Calculated properties

crystal, symmetry, case, functional, average outward displacement of the defect's nearest neighbors [angstrom], largest displacement of a host atom [angstrom]
Ti6Rh7Al16, Fm-3m, "neutral Ti vacancy, 29-atom cell", r2SCAN, 0.010, 0.451